Calculated properties

rev-vdW-DF2 predicts that the reaction Mo((CH3)3CN)2Cl2* → Mo((CH3)3CN)Cl2* + (CH3)3CN* on Mo(110) precovered with 11.4 O per nm² (1.75 nm² cell) (remark: this method missed its lab check on clean surfaces' barriers; the layer rearranges into a higher form than its reference, and a lower one may exist; it may split as it lands; the layer has a lower arrangement that the search missed) has an E_a from the adsorbed reactant of 0.94 eV. harmonic transition-state theory on RPBE//rev-vdW-DF2 gives the reaction Al(N(CH3)2)(Me-amd)* → Al(N(CH3)2)* + Me-amd* on Al/Cu-terminated η2-CuAl(001) (axes b < c < a) (Me-amd: N,N'-dimethylacetamidinate) (remark: the saddle has no imaginary mode on a rigid slab; DFT didn't follow the whole path) a log10(k_f/s⁻¹) at 200 °C of -1.3, a log10(k_f/s⁻¹) at 300 °C of 1.1, a log10(k_f/s⁻¹) at 400 °C of 2.7 and a lg(k_rev/s⁻¹) at 300 °C, site-normalised, unit coverages of -1.6. r2SCAN on HSE06 geometries predicts that Ni incorporated on the Sn sublattice in rutile tin dioxide in P4_2/mnm (charge -2, spin 1, about D2h symmetry, nucleus: Ni with 6 O at 2.08 to 2.09 Å, part of the defect and with the most spin) (remark: transition-metal guests' couplings missed their lab check; much of the isotropic part may be the PAW potential's error; the orbital term is left out, and may be large) has an A_iso(⁶¹Ni) of 64.2 MHz. rev-vdW-DF2 predicts that the surface reaction Ru(CH2CHCH2)2(ads) + O(ads) → Ru(CH2CHCH2)(ads) + CH2CHCH2O(ads) on Ru(0001) (remark: this method missed its lab check; the saddle is only one stage's, and another may be higher; a lower path, on which other bonds change too, may exist; the barrier may be far too high, as the path may not begin at the reactant's lowest pose; DFT didn't follow the whole path) has an activation barrier from reactants adsorbed at infinite separation of 2.44 eV. rev-vdW-DF2 predicts that the reaction Al(MeCp)I2* → AlI2* + (MeCp)* on Al-terminated D023-ZrAl3(110) has an Al-C separation at the saddle point for the dissociating bond of 2.49 angstrom, a TS imaginary mode frequency with a frozen slab (absolute value) of 30 cm-1, a total net Bader charge of the adsorbed species in the TS geometry of -1.39 e and a zero-point energy contribution to the forward activation barrier of -0.03 eV. PBEsol on HSE06 geometries predicts that the N-N pair (N_O–N_O) in disilicon dinitride oxide in Cmc2_1 (charge +1, spin 1/2, about Cs symmetry, nucleus: N with 1 N at 1.37 Å and 2 Si at 1.84 Å, part of the defect and with the most spin) has an isotropic ¹⁴N hfcc of 12.3 MHz, a ¹⁴N dipolar HFCC A_dip (A∥ = A_iso + 2A_dip) of 24.1 MHz, a quadrupolar coupling constant C_Q for nitrogen-14 of 3.58 MHz and a Voronoi atomic spin population ρ of 0.463 electrons. DFT-r2SCAN predicts that an In atom (bonded to 5 O; to 6 O without the defect; 2.45 Å from the defect) at an O vacancy (charge 0; the missing O was bonded to 3 In and 1 Zn; nearest metals In at 2.0 Å, In at 2.1 Å, In at 2.5 Å, Zn at 2.8 Å and In at 3.0 Å) in a-In-Zn-O (cation ratio In:Zn = 2:1) (remark: such values missed their lab check, which had only other elements; a learned potential made the glass; it may ionize in a larger cell) has a nuclear quadrupole interaction constant C_Q(¹¹⁵In) of 164 MHz and an electric-field-gradient (EFG) asymmetry η of 0.67. HSE06 on r2SCAN geometries predicts that an In atom (bonded to 6 O; 3.06 Å from the defect) at interstitial H (charge -1; as a hydroxyl; nearest metals Ga at 2.5 Å, In at 2.7 Å, Ga at 2.8 Å, Ga at 3.0 Å and In at 3.1 Å) in amorphous In-Ga oxide (In:Ga = 1:2) (remark: such values missed their lab check, which had only other elements; a learned potential made the glass; metals trap two of the electrons, and in HSE06 such forms are almost never as stable as charge +1; the sign means little, as η is near 1) has a nuclear quadrupole interaction constant C_Q(¹¹⁵In) of 114 MHz. HSE06 on r2SCAN geometries gives a periodically ordered alloy containing 1 Pb_Ge per 16 Ge lattice sites in germanium in Fd-3m (neutral Ge15Pb cell of symmetry F-43m, in shear on (111) along [11-2], other stresses relaxed) (remark: not checked against measurements; a rough estimate, from a coarse k-mesh; earlier instabilities weren't tested) a theoretical shear strength estimated at the r2SCAN peak-stress strain of 5.44 GPa. DFT-r2SCAN gives an O atom (bonded to 2 In, 1 Ga and 1 Zn at 1.90 to 2.39 Å) in a-InGaZnO (In:Ga:Zn = 2:1:2) (defect-free, quenched sample 5) (remark: such values missed their lab check; a learned potential made the glass) a ¹⁷O QCC (C_Q) of -2.98 MHz and an electric-field-gradient (EFG) asymmetry η of 0.82. HSE06-D3(BJ)//r2SCAN+rVV10 gives the reaction O-SiH2Me* + O → O-SiH2(CH2)* + OH (hydrogen abstraction by a radical; following O-H* + SiH3Me → O-SiH2Me* + H2; the grafted Si is bonded to one O of the surface) on hydroxylated α-cristobalite SiO2(101) (single silanols, 4.9 OH/nm²) (1.63 nm² cell) a calculated thin-slab band gap including surface states before the reaction of 7.32 eV, an E_HOMO − E_vac of the slab before the reaction step of -8.61 eV, a slab LUMO energy relative to vacuum before the reaction step of -1.29 eV, a calculated thin-slab E_g including surface states after reaction and desorption of any gaseous byproduct of 3.85 eV, a highest occupied level of the slab relative to the vacuum level after the reaction and removal of any gaseous product of -7.02 eV and a lowest unoccupied energy level of the product slab with respect to vacuum, without any gaseous by-product of -3.16 eV. r2SCAN on r2SCAN+rVV10 geometries gives the reaction Ta-O + CH3OH → Ta-OCH3 + H-O of one molecule with one Ta-O bond in amorphous Ta2O5 (lowest found in a search over such bonds) (remark: barely checked against measurements; a learned potential made the glass; probably about 0.2 eV too low, to judge by coupled cluster on molecules; the search is unsure in glasses with a metal; the attacked bond doesn't fully break) a ΔE‡ (relative to the separated gas molecule and glass) of 0.54 eV. r2SCAN+rVV10 gives tungsten disulfide in P6_3/mmc (2H polytype, in tension along [2-1-10], other stresses relaxed) (remark: the structure may change to another form before the highest stress) a lateral strain normal to both the tensile axis and [0001] at 20% elongation of -7.3 %, a lateral strain normal to both the tensile axis and [0001] at 22.5% elongation of -8.8 % and a lateral strain normal to both the tensile axis and [0001] at 25% elongation of -10.8 %. HSE06 on r2SCAN geometries gives interstitial Cu at the As core of the 30° Shockley partial in AlAs in F-43m (Burgers vector 1/6⟨112⟩, line along ⟨110⟩, glide plane (111), core structure: glide set, with its core atoms paired along the line, one defect per 16.1 Å of line) (remark: the same calculation in r2SCAN missed its lab check in Si; includes the potential of a charged line, which depends on the cell) an E_b to the dislocation (E_b > 0 attractive), E_F − E_VBM = 0.68 eV of 0.30 eV and an E_b to the dislocation (E_b > 0 attractive), E_F − E_VBM = 1.34 eV of 1.62 eV. DFT-r2SCAN predicts that the vacancy-Al pair (V_O–Al_Ga) in β-gallium oxide (on the O site with 3 Ga neighbours at a mean 1.91 Å and the Ga site with 6 O neighbours at a mean 2.00 Å, net spin 0 μB at charge +2 and 1 μB at charge +1, in a metastable form at charge +2) (remark: one charge is never the lowest (negative U); the pair isn't bound at some charges; from an extrapolated curve; such values missed their lab check) has a reorganisation energy λ for q = +1, starting at the q = +2 equilibrium geometry of 2.23 eV. PBEsol on rescaled r2SCAN geometries gives C trapped at a vacancy of W in WN in Pm-3m (C next to 5 W, including the vacancy's formation, C taken from CH4 with release of H2, removed W referred to the pure element) (remark: not checked against measurements) a solution energy without ZPE correction of 5.03 eV and a heat of solution with the ZPE correction calculated in r2SCAN of 4.50 eV. HSE06+D3(BJ)//r2SCAN+rVV10 gives 2-atom Mg cluster on the clean buckled-dimer Si(100)-p(2×2) surface (lowest form found, unreacted with the surface) (remark: the same calculation in r2SCAN+rVV10 missed its lab check) an E_b = (E_slab + n E_atom − E_cluster/slab)/n of 1.96 eV. optB88-vdW//rev-vdW-DF2 predicts that the reaction Si2Cl6* → 2 SiCl3* on Si-terminated tetragonal MoSi2(112) precovered with 16.9 Si per nm² (1.24 nm² cell) (remark: the same calculation in rev-vdW-DF2 missed its lab check on clean surfaces' barriers; the surface itself rearranges; the layer rearranges into a lower form than its reference; the layer has a lower arrangement that the search missed; counts from the reactant's rearranged layer; a lower path, on which other bonds change too, may exist; DFT didn't follow the whole path) has an E_a from the adsorbed reactant of 0.78 eV. DFT-HSE06 predicts that Ni incorporated on the Sb sublattice in rhombohedral antimony telluride has a shortest Ni–Te separation, defect charge -1 of 2.73 angstrom, a Δr(Ni) from the lattice site, q = -1 of 0.22 angstrom, a shortest Ni–Te separation, defect charge -2 of 2.67 angstrom and a Δr(Ni) from the lattice site, q = -2 of 0.18 angstrom. optB88-vdW//rev-vdW-DF2 gives the reaction 3 Ni(dmap)2(g) + 1/2 [AlCl3]2(g) + 3/2 H2(g) → Ni3Al(s) + 3 Hdmap(g) + 3 CH3N(CH3)CH2C(CH3)O(g) + 3 HCl(g) (Hdmap: 1-dimethylamino-2-propanol, dmap: 1-dimethylamino-2-propoxide) (remark: this method missed its lab check, putting depositions too far uphill) an electronic contribution to the reaction energy of 2.98 eV, a Gibbs reaction energy at 200 °C, all gases at 1 bar each of -1.52 eV, a Gibbs reaction energy at 300 °C, all gases at 1 bar each of -2.40 eV and a Gibbs reaction energy at 400 °C, all gases at 1 bar each of -3.27 eV. DFT-r2SCAN predicts that an In atom (bonded to 6 O at 2.05 to 2.51 Å) in amorphous In-Ga-Zn oxide (In:Ga:Zn = 5:1:3) (defect-free, quenched sample 5) (remark: such values missed their lab check, which had only other elements; a learned potential made the glass) has a nuclear quadrupole interaction constant C_Q(¹¹⁵In) of 249 MHz and an electric-field-gradient (EFG) asymmetry η of 0.59. ωB97M-V/SMD//B3LYP-D4 with no outer waters gives the aqueous conversion of [Y(C3H3O4)(H2O)7]²⁺ (square antiprismatic, singlet, ligand bound by 1 carboxyl O, protonated at carboxyl O) to [Y(C3H3O4)(H2O)8]²⁺ (tricapped trigonal prismatic, singlet, ligand bound by 1 carboxyl O, protonated at carboxyl O) (balanced by liquid water; ligand, in any protonation state: malonate) (remark: not checked against measurements) a standard free energy change ΔG° at 25 °C of 19.9 kJ mol⁻¹. DFT-HSE06 predicts that N_O-H complex near the a-Al2O3/a-InGaZn4O7 interface (2.2 Å into the amorphous InGaZn4O7 from interface 1) (remark: one site in one model; the passivant doesn't stay bonded at the defect) has a spin-only total magnetic moment of the supercell, charge state +4 of 2 Bohr magnetons and a largest Hirshfeld atomic magnetic moment, on N, in charge state +4 of 1.02 Bohr magnetons. binary-encounter-Bethe (BEB) theory on G0W0 levels//ωB97X-D3(BJ) gives gaseous Mo(EtCp)(CO)2(NO) (name: dicarbonyl(ethylcyclopentadienyl)(nitrosyl)molybdenum) (remark: not checked against measurements) a peak total electron-impact ionisation cross-section of 32.5 Å² and an electron energy at the ionization cross section maximum of 78 eV.